Crystal & Space group & Theory & Remark & Energy per atom referenced to the Pnma structure [meV/atom] \\
\hline
LaYO3 (lanthanum yttrium oxide) & Imma & r2SCAN+rVV10 & - & 38.77 \\
anatase-type tin dioxide & - & r2SCAN50 & doubtful: it includes the strain energy of another functional's geometry & -127.1 \\
HfPtSi & Imm2 & rSCAN & doubtful: it includes the strain energy of another functional's geometry & 60.18 \\
CaH2 (calcium hydride) & Fm-3m & TPSS & - & 39.58 \\
anatase-type zirconia & I41/amd & DFT (PBEsol) & - & -15.36 \\
AgTlTe & P-6m2 & DFT (r2SCAN) & - & 25.04 \\
HfSi (hafnium monosilicide) & Cmcm & r2SCAN+rVV10 & doubtful: it includes the strain energy of another functional's geometry & 3.53 \\
YScO3 (yttrium scandate) & Imma & r2SCAN+D3(BJ) & - & 69.90 \\
WP & P-6m2 & hybrid DFT (HSE06) & doubtful: it includes the strain energy of another functional's geometry & -35.93 \\